Computed values

With r²SCAN+rVV10, we obtain for Sr₃Ca₃SnS₈ in R3̄m a ⟨V_Bader⟩(Sr) of 18.7 Å3, a ⟨V_Bader⟩(Ca) of 13.6 Å3, a ⟨V_Bader⟩(Sn) of 15.1 Å3 and a ⟨V_Bader⟩(S) of 34.1 Å3.
Calculations on RbK₂PuI₆ in R3 with r²SCAN+U yield a ⟨V_Bader⟩(Rb) of 30.9 Å3, a ⟨V_Bader⟩(K) of 23.9 Å3, a ⟨V_Bader⟩(Pu) of 23.3 Å3 and a ⟨V_Bader⟩(I) of 59.6 Å3.
With r²SCAN+rVV10, we obtain for Na₂Ag₂CaCl₆ in C2/m a ⟨V_Bader⟩(Na) of 8.9 Å3, a ⟨V_Bader⟩(Ag) of 19.4 Å3, a ⟨V_Bader⟩(Ca) of 12.9 Å3 and a ⟨V_Bader⟩(Cl) of 30.6 Å3.
Calculations on C₆H₁₈FeHgN₄Sb₂Se₅ in P1̄ with r²SCAN+rVV10 yield a ⟨V_Bader⟩(Se) of 34.9 Å3.
Calculations on Zr₂GaGe in P2₁/m with r2SCAN meta-GGA yield a ⟨V_Bader⟩(Zr) of 16.0 Å3, a ⟨V_Bader⟩(Ga) of 20.9 Å3 and a ⟨V_Bader⟩(Ge) of 22.8 Å3.
Calculations on LiLaSn₂ in Cmcm with r2SCAN meta-GGA yield a ⟨V_Bader⟩(Li) of 3.4 Å3, a ⟨V_Bader⟩(La) of 25.9 Å3 and a ⟨V_Bader⟩(Sn) of 35.9 Å3.
With r²SCAN+U, we obtain for Cu2OCl2 in Fddd a ⟨V_Bader⟩(Cu) of 11.7 Å3, a ⟨V_Bader⟩(O) of 11.4 Å3 and a ⟨V_Bader⟩(Cl) of 26.7 Å3.
With r2SCAN meta-GGA, we obtain for ZrCuAu in I4mm a ⟨V_Bader⟩(Zr) of 14.1 Å3, a ⟨V_Bader⟩(Cu) of 15.0 Å3 and a ⟨V_Bader⟩(Au) of 22.3 Å3.
With r²SCAN+rVV10, we obtain for ordered Hf₀.₅Zr₀.₅Bi₂ in I422 a ⟨V_Bader⟩(Hf) of 17.2 Å3, a ⟨V_Bader⟩(Zr) of 16.8 Å3 and a ⟨V_Bader⟩(Bi) of 30.6 Å3.
Calculations on BaO2 in Pnma with r2SCAN meta-GGA yield a ⟨V_Bader⟩(Ba) of 22.9 Å3 and a ⟨V_Bader⟩(O) of 13.6 Å3.
Calculations on NbFe₄Ir in F4̄3m with r2SCAN meta-GGA yield a ⟨V_Bader⟩(Nb) of 13.3 Å3, a ⟨V_Bader⟩(Fe) of 11.2 Å3 and a ⟨V_Bader⟩(Ir) of 19.9 Å3.
Calculations on LaNb₂Ga₄ in I4/mmm with r2SCAN meta-GGA yield a ⟨V_Bader⟩(La) of 21.1 Å3, a ⟨V_Bader⟩(Nb) of 17.7 Å3 and a ⟨V_Bader⟩(Ga) of 19.0 Å3.
With r2SCAN meta-GGA, we obtain for Cu2SF in R-3m a ⟨V_Bader⟩(Cu) of 12.7 Å3, a ⟨V_Bader⟩(S) of 21.3 Å3 and a ⟨V_Bader⟩(F) of 18.8 Å3.
Calculations on K₂CaNpTe₄ in P2/m with r²SCAN+rVV10 yield a ⟨V_Bader⟩(K) of 22.5 Å3, a ⟨V_Bader⟩(Ca) of 14.8 Å3, a ⟨V_Bader⟩(Np) of 22.6 Å3 and a ⟨V_Bader⟩(Te) of 51.2 Å3.
Calculations on CrMnIr4Ga2 in P4/mmm with r2SCAN meta-GGA yield a ⟨V_Bader⟩(Cr) of 8.9 Å3, a ⟨V_Bader⟩(Mn) of 9.2 Å3, a ⟨V_Bader⟩(Ir) of 18.1 Å3 and a ⟨V_Bader⟩(Ga) of 10.0 Å3.
With r2SCAN meta-GGA, we obtain for stannic sulfide in Fd3̄m a ⟨V_Bader⟩(Sn) of 14.6 Å3 and a ⟨V_Bader⟩(S) of 28.3 Å3.